AlAsIn6P6 (P1, no. 1), silicon substituting for phosphorus (site 4 of 6), 1 in 12 by r2SCAN meta-GGA → substitution energy E_sub 2.16 eV
CrN2Ti (P-3m1, no. 164), manganese substituting for chromium (site 1 of 2), 1 in 12 by r2SCAN meta-GGA (remark: not the ground state) → substitution energy E_sub 0.58 eV
HfNTi (P3m1, no. 156), oxygen substituting for nitrogen, 1 in 9 by MACE-MPA-0 (machine-learned potential) → substitution energy E_sub -1.57 eV
S3Ti2 (R-3, no. 148), phosphorus substituting for sulfur, 1 in 18 by HSE06 hybrid DFT → substitution energy E_sub 1.24 eV
Sc6GeS5 (C2/m), Se substituting for S (site 3 of 3), 1 in 20 by r2SCAN+rVV10 → substitution energy E_sub 0.73 eV
AlBiS2 (C2/m, no. 12), tin substituting for aluminum, 1 in 8 by OFR2 (remark: doubtful: it includes the strain energy of another functional's geometry) → substitution energy E_sub 2.23 eV
HfRh4SiZn2 (P4/mmm, no. 123), gallium substituting for silicon, 1 in 4 by r2SCAN meta-GGA → substitution energy E_sub 0.04 eV
CoFe2Mn2 (I4/mmm, no. 139), vanadium substituting for manganese, 1 in 10 by PET-OMat-S (machine-learned potential) → substitution energy E_sub -0.57 eV
Ca4IrO6 (R-3c), Mn substituting for Ir, 1 in 4 by r2SCAN+rVV10 → substitution energy E_sub -4.01 eV
GeS2 (I-42d), Ti substituting for Ge, 1 in 10 by r2SCAN+D3(BJ)-ATM → substitution energy E_sub -2.34 eV
Fe13Ge3 (Pm-3m), Mo substituting for Fe (site 1 of 4), 1 in 26 by PET-OMat-S (machine-learned potential) → substitution energy E_sub 0.49 eV
CoTa2 (I4/mcm, no. 140), hafnium substituting for tantalum, 1 in 16 by MACE-MPA-0 (machine-learned potential) → substitution energy E_sub 0.09 eV
Al2GaInSb4 (Amm2, no. 38), germanium substituting for gallium (site 2 of 2), 1 in 4 by HSE06 hybrid DFT (remark: doubtful) → substitution energy E_sub 1.34 eV
RuO2 (P42/mnm), Zr substituting for Ru, 1 in 8 by r2SCAN meta-GGA → substitution energy E_sub -6.22 eV
Al5InP3Sb3 (P3m1, no. 156), lead substituting for indium, 1 in 4 by r2SCAN meta-GGA (remark: doubtful) → substitution energy E_sub 1.05 eV
IrTi3Zr2 (R-3m, no. 166), tantalum substituting for zirconium, 1 in 8 by SevenNet-0 (machine-learned potential) → substitution energy E_sub 0.38 eV
Mn3B2O6 (Pnnm), Se substituting for O (site 1 of 2), 1 in 24 by r2SCAN meta-GGA (remark: not the ground state) → substitution energy E_sub 5.17 eV
CaFe2Ni3 (P6/mmm, no. 191), hafnium substituting for calcium, 1 in 6 by BEEF-vdW (remark: doubtful: it includes the strain energy of another functional's geometry) → substitution energy E_sub -0.08 eV
RuSn2 (I4/mcm), Rh substituting for Ru, 1 in 8 by GGA-PBEsol → substitution energy E_sub -0.89 eV
NaPt3O4 (Pm-3n), P substituting for O, 1 in 16 by vdW-DF-cx (remark: doubtful: it includes the strain energy of another functional's geometry) → substitution energy E_sub 2.23 eV
MgZr2In5 (Pbam), Pb substituting for In (site 2 of 3), 1 in 20 by r2SCAN meta-GGA → substitution energy E_sub 0.84 eV
Hg3PbTe4 (P-43m, no. 215), antimony substituting for lead, 1 in 4 by DFT-LDA (remark: doubtful) → substitution energy E_sub 0.85 eV
AgPd6Sb (P4/mmm, no. 123), cadmium substituting for silver, 1 in 4 by DFT-LDA (remark: doubtful: it includes the strain energy of another functional's geometry) → substitution energy E_sub -0.97 eV
C (Fd-3m, no. 227), substitutional nickel, 1 in 54 by GGA-PBEsol (remark: doubtful) → substitution energy E_sub 7.36 eV